DFT results

Task: estimate the RPBE//rev-vdW-DF2 result for the reaction SiHI* → SiI* + H* on Si-terminated NbSi2(10-12).
Answer: activation barrier from the adsorbed reactant 0.02 eV

Q: What does r2SCAN give for wurtzite GaN with Sc on 33.3% of the cation sites ((0001) film at -1% biaxial strain, one quasi-random Ga32Sc16N48 cell) (remark: not checked against measurements)?
A: The static permittivity perpendicular to c (at fixed strain) is 10.53 and the static permittivity along c (at fixed strain) is 12.61.

Task: estimate the scalar-relativistic r²SCAN result for a free pair of neutral chromium and barium atoms (for the lowest-energy unrestricted determinant found) (remark: spin-contaminated, so the true ground state's may differ).
Answer: net number of unpaired spins (2 Å apart) 4, net number of unpaired spins (2.2 Å apart) 4, net number of unpaired spins (2.4 Å apart) 4 and net number of unpaired spins (2.6 Å apart) 4

Q: What does PBEsol ΔSCF on r²SCAN+rVV10 geometries give for a C atom (in C2H4; bonded to 2 H and C, and to O of the surface) of reacted C2H4 (inserted into a surface Si-O bond) on amorphous SiO2 with 4.1 OH per nm² (coverage 0.69 per nm²) (remark: not checked against measurements; one small patch, and a learned potential made the glass; the surface is metastable, as it has a lower form; other products may be lower)?
A: The core-level C 1s binding-energy shift (relative to C bonded to 2 H and C in gaseous C2H4) is 1.47 eV.